DFT results

formula	symmetry	system	theory	remark	result
m-HfO$_{2}$	-	Y-on-Hf substitution complexed with a Nb-on-Hf substitution, charge-state-specific ground-state geometry	r2SCAN meta-GGA	the supercell may bias an open shell's anisotropy; not checked against measurements	P$_{min}$ (q = -1, E$_{F}$ at VBM), lowest principal value of the elastic dipole tensor P$_{ij}$ (P > 0 for expansion) 5.0 eV; median eigenvalue of P$_{ij}$ for q = -1 and E$_{F}$ = E$_{v}$ (positive = lattice expansion) 7.1 eV; highest principal component of the elastic dipole tensor, P$_{max}$ (charge state -1, Fermi level at the valence band maximum, positive for expansion of the host) 10.9 eV
3C-SiC	F-43m	interstitial K, in the lowest form on its migration path	GGA-PBEsol	not checked against measurements	P$_{min}$ (q = +1, E$_{F}$ at VBM), lowest principal value of the elastic dipole tensor P$_{ij}$ (P > 0 for expansion) 10.6 eV; median eigenvalue of P$_{ij}$ for q = +1 and E$_{F}$ = E$_{v}$ (positive = lattice expansion) 10.6 eV; highest principal component of the elastic dipole tensor, P$_{max}$ (charge state +1, Fermi level at the valence band maximum, positive for expansion of the host) 57.1 eV
wurtzite AlN	P63mc	Sc on Al's site next to a vacancy of Al, in its lowest form at each charge	HSE06 hybrid DFT	not checked against measurements	P$_{min}$ (q = -1, E$_{F}$ at VBM), lowest principal value of the elastic dipole tensor P$_{ij}$ (P > 0 for expansion) -0.4 eV; median eigenvalue of P$_{ij}$ for q = -1 and E$_{F}$ = E$_{v}$ (positive = lattice expansion) 21.3 eV; highest principal component of the elastic dipole tensor, P$_{max}$ (charge state -1, Fermi level at the valence band maximum, positive for expansion of the host) 22.2 eV